Within r2SCAN+rVV10, TiMnRu4Sb2 in P4/mmm is found to have a maximum on-site magnetic moment of 3.96 μB, a J_s of 0.48 T, a magnitude of the spin polarisation P at the Fermi energy of 99 % and a ferromagnetic stabilization energy relative to the lowest competing magnetic order of 33.2 meV per magnetic atom. K9(CN2)4(N3) in P-1, no. 2 was studied in r2SCAN meta-GGA, where its enthalpy of formation equals -0.50 eV atom⁻¹. K3Cu3P2 in R-3m, no. 166 was studied in HSE06 hybrid DFT, where its total magnetic moment per atom equals 0.00 μB/atom. Within r2SCAN meta-GGA, Li5CBr in P-6m2, no. 187 is found to have a D_calc of 2.16 g/cm³, an E_compound − E_competing phases of 278 meV per atom and an E_coh per atom of 2.66 eV atom⁻¹.